First-principles data

NTa in P-6m2, #187, Al diffusion by exchange with a vacancy, occupying the Ta lattice site, associated with a missing Ta atom
functional: HSE06 on r2SCAN geometries
remark: not checked against measurements; a structure wasn't relaxed in its final electronic state; a hybrid on so coarse a k-mesh is unreliable in a metal; activation energies built on it missed their lab check
activation energy for migration within the (001) plane: 3.40 eV

diffusion of the pair of substitutional S and a vacancy on Al sites along the Σ5 (210)[001] symmetric tilt grain boundary in L12 Al3Sc
functional: DFT-PBEsol
remark: not checked against measurements
activation energy for migration along [001]: 1.36 eV
activation energy for migration along [1-20]: 1.52 eV
lowest-direction migration energy relative to bulk: 0.01 eV
migration barrier in the easiest direction minus the bulk's, plus the segregation energy: -2.20 eV

C54 TiSi2 in Fddd, Ru migration by the vacancy mechanism, path: the lowest for long-range travel along one line, on Ti's site, paired with a vacancy of Ti
functional: DFT-PBEsol
remark: not checked against measurements
diffusion energy barrier: 4.27 eV

Al₃Ni in Pnma, #62, Al_Ni-V_Ni pair
functional: RPBE
remark: the same calculation in r2SCAN missed its lab check on diffusion in compounds; a lower path may exist
activation energy for migration along [100]: 2.56 eV
E_a for diffusion ∥ a, including the formation energy, stoichiometric material at 300 °C: 4.92 eV
migration energy E_m (∥ b): 2.03 eV
activation energy for diffusion along b (formation + migration), stoichiometric crystal at 300 °C: 4.39 eV
migration energy along the c axis: 2.56 eV
Q∥c (formation plus migration), stoichiometric crystal at 300 °C: 4.92 eV